First-principles data

Task: estimate the r2SCAN result for La3Pt2Cu4 (space group C2/m).
Answer: atomic volume 21.2 Å^3/atom

Q: What does r2SCAN+rVV10 give for Ca8NiCu2 (space group C2/m)?
A: The atomic volume is 33.3 Å^3/atom.

Task: estimate the r2SCAN result for Sc5HfN6 (space group C2/m).
Answer: atomic volume 11.4 Å^3/atom

Q: What does r2SCAN give for Ti5Cu (space group P-62m)?
A: The atomic volume is 16.3 Å^3/atom.